First-principles data

We ran LAK with a full core hole on r2SCAN geometries on an O atom (of a hydroxyl; neighbours Ga at 1.88 Å (which has 4 O), Zn at 1.93 Å (4 O); H at 1.005 Å; 1.0 Å from the defect) at interstitial H (charge +1; as a hydroxyl; nearest metals Ga at 2.5 Å, Zn at 2.5 Å, Zn at 2.9 Å, In at 3.1 Å and In at 3.4 Å) in amorphous InGaZnO4 of low density (5.24 g/cm³) (1 eV broadening, energy scale calibrated to ZnO's measured peak) (remark: such values missed their lab check; a learned potential made the glass) and found that its O K-edge onset energy (σ = 0.25 Mb) is 533.82 eV, its center of mass of the O K-edge XAS spectrum between 528 and 548 eV is 539.53 eV, its oxygen K-edge absorption peak energy (1st of 2 peaks) is 536.6 eV and its E_peak (O K-edge XAS, 2nd of 2 peaks) is 539.8 eV.